Simulation summary

formula; space group; case; method; remark; result
H interstitial in amorphous In-Ga-O (In:Ga = 1:2); -; -; HISS; "a learned potential made the glass; not checked against measurements; some of its traps are shallow in r2SCAN, and may ionise in a larger cell"; "σ[ε(+1/-1)], site-to-site 0.23 eV; standard deviation over sites of the transition level ε(+1/-1), including any exothermic hop at each charge 0.22 eV"
ZnF₂(110) surface; -; ligand transfer F* + BCl3 → Cl* + BFCl2, which hands Cl to a top Zn atom (originally bonded to 5 F), 1.65 nm² supercell; rev-vdW-DF2//r2SCAN+rVV10; "r2SCAN+rVV10 missed its lab check on barriers; no saddle was found"; "barrier height measured from the adsorbed state 0.22 eV; overall barrier height with desorption, max(Ej − Ei) for state j after state i 0.22 eV"
cubic Mo; No. 229; interstitial N at the 1/2⟨111⟩ 71° mixed dislocation, 1/2⟨111⟩(110) slip system, dislocation line along ⟨111⟩, one defect every 8.1 Å along the dislocation; DFT-PBEsol; -; "shortest interatomic distance to N at the core 2.03 Å; Löwdin atomic charge of N at the dislocation core -0.64 e; core-centre distance of the minimum-energy site 2.6 Å; percentage excess in Voronoi volume at its preferred site in the pristine core 9.2 %"
amorphous oxide of In and Ga in the atomic ratio 1:1; -; "O atom (neighbours Ga at 1.85 Å (which has 4 O), Ga at 1.86 Å (3 O), In at 2.16 Å (5 O); 2.89 Å from the defect) at an O vacancy (charge +1; the missing O was bonded to 3 Ga; nearest metals Ga at 2.0 Å, Ga at 2.0 Å, Ga at 2.4 Å, In at 3.4 Å and Ga at 3.7 Å)"; HSE06 on r2SCAN geometries; "a learned potential made the glass; it may ionize in a larger cell; this form is never the stable one in HSE06"; "s-orbital spin population in the atom's PAW sphere 0.011 electrons; l = 1 projected spin population in the atom's PAW augmentation sphere 0.038 electrons"
hydroxylated monoclinic HfO2(-111), with 2.3 terminal OH and 2.3 bridging OH per nm²; -; C atom (bonded to H, N and C, and to Hf of the surface) of intact adsorbed pyrrole, coverage 0.76 per nm²; r2SCAN ΔSCF on r2SCAN+rVV10 geometries; its lab check passed, but had no case like this; binding energy Eb of the carbon 1s level with respect to the vacuum level of the surface without adsorbates (calibrated to one measured line) 290.16 eV
Cl at the Ir(111)/β-Si₃N₄(0001) coincidence interface; -; areal solute density 1/1.60 nm⁻², commensurate 25:3 surface cells, θ = 30°, ε(Si₃N₄) = 3.2%, 3.2%; RPBE; "not checked against measurements; an idealized interface, with no sites tried inside the Si3N4"; solute binding energy at the most stable site relative to a substitutional site in bulk Ir, negative if bound -3.77 eV
amorphous Si₃N₄ with 4.3×10¹⁴ cm⁻² NH₂ and 4.3×10¹⁴ cm⁻² NH; -; "reaction N-H* + HfCl4 → N-HfCl3* + HCl at a full inhibitor layer of hexafluoroacetylacetone (enol) (bound by Hhfac + NH2* → C5HO2F6* + NH3; 1.7 per nm²), 1.16 nm² surface unit cell, gas-phase pressure of 10 Pa"; transition-state theory on r2SCAN+rVV10; "not checked against measurements; its edge-sharing tetrahedra may be unusually reactive; one patch of a glass that a learned potential made; the slab has a lower form; with estimated vibrations"; "log10 of the net rate per site in s⁻¹ at 150 °C, for this reaction in the absence of competing ones -11.2; log10 of the net rate per site in s⁻¹ at 250 °C, for this reaction in the absence of competing ones -9.4; log10 of the net rate per site in s⁻¹ at 350 °C, for this reaction in the absence of competing ones -8.1"
gas-phase dissociation Hdmamp⁺ → (CH3)2NCH2C(CH3)2⁺ (rearranged) + OH; -; parent molecule: 1-dimethylamino-2-methyl-2-propanol; ωB97M-V//ωB97X-D3(BJ); not checked against measurements; D(0 K) 2.01 eV
4H-SiC; No. 186; silicon-site phosphorus neighboring a carbon interstitial, 4H polytype, charge +1, spin 1, on the hexagonal site of Si, about Cs symmetry, nucleus: P with 4 C at 1.70 to 1.82 Å, part of the defect, 2.61 Å from the atom with the most spin; DFT-HSE06; the isotropic part lacks core polarization; "isotropic hfcc a(³¹P) 158 MHz; anisotropic part of the ³¹P hyperfine tensor, (A∥ − a_iso)/2 10.1 MHz"
interstitial oxygen at the Σ = 5 (310)[001] symmetrical tilt grain boundary in Al₃Sc (L12 structure); -; lowest-energy site, one solute atom per 1.06 nm²; DFT-r2SCAN; -; "minimum O-Al distance from the solute 1.80 Å; minimum O-Sc distance from the solute 2.05 Å; site volume of the O solute from Voronoi tessellation 12.9 Å³"
MgCl₂(101̄4) surface; -; reaction Mg(DME)* + 2 Cl* → Mg vacancy + MgCl2(DME)(g) (DME = 1,2-dimethoxyethane) at a top Mg atom (originally bonded to 5 Cl), 1.56 nm² supercell; r2SCAN+rVV10; not checked against measurements; energy change on desorption of the etch product 2.84 eV
aqueous cleavage of the Si-N bond of Si(OH)2-NH in the ring Si(OH)2NH(SiH2NH) (a cluster model of silicon nitride) by HF with H3O⁺; -; 3 more waters included explicitly, 1 mol dm⁻³ etchant with its components already associated, proceeds associatively; ωB97M-V/SMD//B3LYP-D4; "this method missed its lab check; ωB97M-V's Si-N barriers are far below those from measured etch rates"; "gas-phase electronic contribution to the activation free energy at 25 °C -27.9 kJ/mol; ΔΔG‡_solv (continuum model, 25 °C) 36.7 kJ/mol; zero-point correction to the Gibbs free energy barrier at 25 °C -1.7 kJ/mol; thermal contribution to the activation enthalpy (excluding zero-point energy) at 25 °C -1.7 kJ/mol; −TΔS‡ at 25 °C 3.7 kJ/mol"
amorphous In-Ga-Zn oxide (In:Ga:Zn = 1:2:1); -; "H atom (of a hydroxyl; nearest O at 1.008 and 1.55 Å; its O has Ga at 1.95 Å (which has 3 O), In at 2.14 Å (6 O)) at interstitial H (charge -1; as a hydroxyl; nearest metals Ga at 2.4 Å, In at 2.5 Å, Ga at 2.8 Å, Ga at 2.9 Å and In at 3.0 Å)"; DFT-r2SCAN; "such values missed their lab check, which had only other elements; a learned potential made the glass; it may ionize in a larger cell; metals trap two of the electrons, and in HSE06 such forms are almost never as stable as charge +1; includes a lasting rearrangement of the glass"; "²H quadrupole coupling constant C_Q 0.177 MHz; electric field gradient asymmetry parameter 0.07"
4H-SiC (P63mc) with Sn on 2.78% of the Si sites (1.3×10²¹ cm⁻³); -; periodic array of neutral dopants, site beside 4 C (hexagonal), at the undoped r2SCAN lattice, site symmetry 3m, no spin-orbit coupling; HSE06 on r2SCAN geometries; "this method missed its lab check; another form is close in energy, and other methods may prefer it"; theoretical doping-induced band gap change between the host-like band edges -0.014 eV
C₂H₄* → 2 CH₂* on Si-terminated NbSi₂(101̄2); -; -; rev-vdW-DF2; not checked against measurements; ΔE_rxn (species adsorbed separately) -0.31 eV
amorphous In-Zn oxide (In:Zn = 1:3); -; Zn atom (bonded to 4 O at 1.93 to 2.10 Å), defect-free, quenched sample 4; HSE06 on r2SCAN geometries; "such values missed their lab check; a learned potential made the glass"; QCC C_Q for Zn-67 -22.3 MHz
the transition state of the gas-phase addition MoO2Cl2 + SiH4 → MoO(SiH3)(OH)Cl2; -; singlet path; ωB97X-D3(BJ); -; "length of the H-Si bond being cleaved 1.89 Å; Mayer bond order of the scissile hydrogen–silicon bond 0.26; length of the forming Mo–Si bond 2.73 Å; Mo–Si Mayer bond order (forming bond) 0.68; length of the forming H–O bond 1.26 Å; H–O Mayer bond order (forming bond) 0.41"
CH₂C(O)CHCHCHCH adsorbate on Rh(111); -; -; rev-vdW-DF2; this method missed its lab check; ΔE_form with CH₄, H₂O and H₂ gases as the energy reference 5.05 eV
gas-phase ion-pair formation e⁻ + SiMe2(NHtBu) → SiMe(NHtBu)⁺ + CH3⁻ + e⁻; -; -; ωB97M-V//ωB97X-D3(BJ); not checked against measurements; reaction threshold energy from thermochemistry at 0 K 9.38 eV
the reaction COH* → CO* + H* on Ni/Si-terminated NiSi(111); -; -; harmonic transition-state theory on r2SCAN+rVV10//rev-vdW-DF2; the same calculation in rev-vdW-DF2 missed its lab check on barriers; "log10(kf/s⁻¹) at 200 °C 8.9; log10(kf/s⁻¹) at 300 °C 9.4; log10(kf/s⁻¹) at 400 °C 9.9; log10 of the backward rate constant in site⁻¹ s⁻¹ at 300 °C and unit coverages 0.5"
gaseous Rh(NH2)3; -; name: triamidorhodium; binary-encounter-Bethe (BEB) theory on Hartree-Fock orbitals with an ωB97M-V threshold; "not checked against measurements; Hartree-Fock's electronic state may differ from DFT's"; "maximum total electron-impact ionization cross section 14.0 Å²; electron energy at the peak of the ionisation cross section 78 eV"
ZrAl3-type Pd₃Tl; No. 139; at the r2SCAN equilibrium geometry; DFT-HSE06; -; "ballistic conductance per unit area across the (001) plane 0.201 ×10¹⁵ S/m²; ballistic conductance per unit area across the (100) plane 0.218 ×10¹⁵ S/m²; ballistic conductance per unit area across the (110) plane 0.212 ×10¹⁵ S/m²; ballistic conductance per unit area across the (101) plane 0.215 ×10¹⁵ S/m²; ballistic conductance per unit area across the (111) plane 0.213 ×10¹⁵ S/m²"
amorphous In-Ga-Zn-O (In:Ga:Zn = 5:1:6); -; "Zn atom (bonded to 4 O; 3.71 Å from the defect) at an O vacancy (charge +2; the missing O was bonded to 2 In and 1 Ga; nearest metals In at 2.2 Å, Ga at 2.5 Å, Zn at 3.2 Å, Zn at 3.3 Å and In at 3.3 Å)"; DFT-r2SCAN; "not checked against measurements; a learned potential made the glass; includes a lasting rearrangement of the glass; without the cell's charged background, about 0.2 eV higher per unit of positive charge; with the core hole its sign may differ"; "ΔEB(Zn 1s, initial state) with respect to the pristine-film Zn average 0.30 eV; defect-induced initial-state shift in the Zn 1s binding energy of the same atom 0.09 eV"
reaction TaCl₂Br₂(g) + e⁻ → TaCl₂Br⁻(g) + Br(g); -; -; B2GP-PLYP-D3(BJ)//ωB97X-D3(BJ); not checked against measurements; reaction threshold energy from thermochemistry at 0 K 2.49 eV
reaction Al(Me-amd)Cl* → Al(Me-amd)* + Cl* on Al-terminated θ-CuAl2(001); -; Me-amd: N,N'-dimethylacetamidinate; optB88-vdW//rev-vdW-DF2; this method puts whole depositions too far uphill; ΔE_rxn (species adsorbed separately) 0.45 eV
reaction C2* → 2 C* on Ru(0001) precovered with 11.8 F per nm²; -; supercell area of 1.02 nm²; r2SCAN+rVV10//rev-vdW-DF2; "the same calculation in rev-vdW-DF2 missed its lab check on clean surfaces' barriers; the layer rearranges into a higher form than its reference, and a lower one may exist; the barrier may be too high, as the path starts above the reactants' lowest state"; Ea from the adsorbed reactant 1.94 eV
O-vacancy defect near the interface of an amorphous Al₂O₃ film on amorphous InGaZn₄O₇; -; distance to interface 1 = 3.0 Å, in a-Al₂O₃, Al coordination number 3; DFT-r2SCAN; "one site in one model; one charge is only metastable; the defect moves or rebonds away from this site; not converged with the cell's size; a lower structure may be missing; the same calculation in HSE06 missed its lab check"; Et − Ev (+2/0), a-InGaZn₄O₇ 2.83 eV
the gas-phase reaction SiCl3(CH2CH2CH3) + Si(OOH)(OSiH3)3 → Si(OSiH3)3(OOSiCl2(CH2CH2CH3)) + HCl; -; "second reactant: a molecular model of a hydroperoxide; surface modeled: silica"; ωB97X-D3(BJ); -; "ΔS‡(298 K, 1 bar) relative to separated reactants on the singlet surface -216.7 J/(mol K); ΔZPE‡ (singlet, relative to separated reactants) -1.2 kJ/mol"
lanthanum–gadolinium co-doped tetragonal HfO₂ (P42/nmc), on 6.25% and 6.25% of cation sites respectively, with 3.12% of O sites vacant as compensation; -; zero stress, one Hf₂₈La₂Gd₂O₆₂ special quasirandom structure (SQS); r2SCAN+rVV10; the tetragonal cell is distorted, and is tetragonal only on average; "average Bader charge per La atom 2.15 e; average Bader charge per Hf atom 2.73 e; average Bader charge per Gd atom 2.21 e; average Bader charge per O atom -1.37 e"
WF₆ adsorbed on the clean, buckled-dimer Ge(100)-p(2×2) surface; -; coverage 0.78 × 10¹⁴ cm⁻², molecular state; RPA@PBEsol//r2SCAN+rVV10; "not checked against measurements; partly dissociated, with a bond stretched by over 18%"; E_ads (negative for stable adsorption) -0.61 eV
the 180° domain wall on (21-30) in wurtzite GaP; -; an IDB* with a kink every 2½ cells, whose step moves those kinks, at +3% biaxial strain across the polar axis; DFT-PBEsol; "not checked against measurements; sensitive to the k-mesh"; DW energy 213.3 mJ/m²
Si; -; substitutional germanium dopant neighboring an iron interstitial defect, charge +1, spin 3/2, about Cs symmetry, nucleus: Si with 4 Si at 2.36 to 2.42 Å and 1 Fe at 2.71 Å, 2.71 Å from the atom with the most spin, mean of 2 alike; DFT-HSE06; the isotropic part lacks core polarization; "²⁹Si A-tensor principal component of least magnitude -4.68 MHz; intermediate-magnitude principal value of the ²⁹Si hyperfine tensor -5.50 MHz; largest-magnitude principal value of the ²⁹Si hyperfine tensor -7.86 MHz"